formula, system, theory, remark, "arsenic partial atomic charge (IAO scheme, ground state) [e]"
"Al2O3-covered, arsenic-terminated In0.5Ga0.5As(001)", "As atom (bonded to 1 Ga at 2.42 Å, 2 Al at 2.45 to 2.63 Å and 1 In at 2.63 Å; 3.7 Å from the defect's centre; 1.0 Å into the In0.5Ga0.5As from the interface) at a regular As-As bond with added F (charge -1; 0.2 Å into the In0.5Ga0.5As from the interface) in a stack", DFT-HSE06, one small model of the interface; the alloy is an ordered stand-in; the passivant doesn't stay bonded at the defect, -0.31